1. a shorted capacitor of wurtzite Al0.67Sc0.33N (0001) between Ta-ended TaN(111) electrodes, 8 cation planes thick, ordered alloy with zigzag chains of the rarer cation, rock-salt TaN strained to fit the film, abrupt single-domain model, polarized from bottom to top, with one N vacancy in the outermost layer at the bottom interface, one per 55 Å², neutral cell, planes counted from the interface that the polarization points away from: r2SCAN+rVV10 (remark: not checked against measurements; the electrode is strained by up to 5.4%; an electrode reconstructed) defect-induced Δ(E_band − EF) in cation plane 7 0.04 eV, defect-induced Δ(E_band − EF) in cation plane 8 0.03 eV